Simulation summary

Compound  Symmetry  Method  Result
PaGaLiBr6  P-31c  r²SCAN+rVV10  heat of formation -1.4 eV/atom
Cr3Cu2AsS8  R-3m  r2SCAN  magnetization 0.38 T; spin polarization at the Fermi level 43 %
Ga3AsTe3  Pmn21  r²SCAN+rVV10  elastic stiffness constant C11 94.0 GPa; elastic stiffness constant C12 10.3 GPa; elastic stiffness constant C13 27.1 GPa; elastic stiffness constant C22 78.3 GPa; elastic stiffness constant C23 27.5 GPa; elastic stiffness constant C33 64.3 GPa
Sn3In4Mg  Immm  r2SCAN  EFG Vzz (Mg) 0.35 ×10²¹ V/m²; EFG asymmetry parameter η at the Mg site 0.20; magnitude of CQ(Mg) 1.67 MHz; highest pure quadrupole resonance frequency of magnesium 0.499 MHz
Bi3La8Te4Se  R-3m  r²SCAN+rVV10  ρλ product along the least favorable axis 29.3 ×10⁻¹⁶ Ω m²
Bi2In3Mg  I41/amd  r²SCAN+rVV10  spectral position of the reflectivity minimum 400 nm; reflectance at the local minimum of the reflection spectrum 68 %
TaRbCl6  C2/c  HSE06  calculated band-gap energy 4.0 eV
Ba2O3H2  C2/m  r2SCAN  EFG Vzz (Ba) 11.2 ×10²¹ V/m²; EFG asymmetry parameter η at the Ba site 0.53; magnitude of CQ(Ba) 63.8 MHz; highest pure quadrupole resonance frequency of barium 33.4 MHz; EFG Vzz (H) 2.89 ×10²¹ V/m²; EFG asymmetry parameter η at the H site 0.03
YFe2Ga  Pmma  r2SCAN  mean Bader basin volume V_Bader of Y 16.3 Å³; mean Bader basin volume V_Bader of Fe 14.4 Å³; mean Bader basin volume V_Bader of Ga 23.4 Å³
Ca2Cu2US5  C2/m  r2SCAN  atomic volume 21 Å^3/atom
C12H17ClN2OS  P-1  r²SCAN+rVV10  elastic stiffness constant C11 18.8 GPa; elastic stiffness constant C12 7.3 GPa; elastic stiffness constant C13 5.1 GPa; elastic stiffness constant C22 24.4 GPa; elastic stiffness constant C23 11.7 GPa; elastic stiffness constant C33 25.1 GPa
W3ScCs2O12  R-3m  r2SCAN  W–O nearest-neighbor distance 1.87 angstrom; Sc–O nearest-neighbor distance 2.09 angstrom; Cs–O nearest-neighbor distance 3.20 angstrom